First-principles data

According to DFT (r2SCAN), tetragonal Pt2AgB2 (I4/mmm) has a rigidity modulus of 56.3 GPa, an elastic modulus of 151 GPa, a Poisson's ratio ν of 0.35, a ρ of 13.5 g/cm³, a B of 164 GPa and a universal anisotropy factor A_U of 0.85.
According to DFT (r2SCAN), cubic SrRhP (P2_13) has a rigidity modulus of 28.7 GPa, an elastic modulus of 78.3 GPa, a Poisson's ratio ν of 0.36, a ρ of 5.79 g/cm³, a B of 95.4 GPa and a universal anisotropy factor A_U of 1.1.
At the DFT (r2SCAN) level, tetragonal CaRhIrAl2 (P4/nmm) shows a rigidity modulus of 38.0 GPa, an elastic modulus of 103 GPa, a Poisson's ratio ν of 0.36, a ρ of 7.18 g/cm³, a B of 120 GPa and a universal anisotropy factor A_U of 0.18.
At the DFT (r2SCAN) level, tetragonal YFePd6 (P4/mmm) shows a rigidity modulus of 55.8 GPa, an elastic modulus of 150 GPa, a Poisson's ratio ν of 0.34, a ρ of 10.3 g/cm³, a B of 156 GPa and a universal anisotropy factor A_U of 0.91.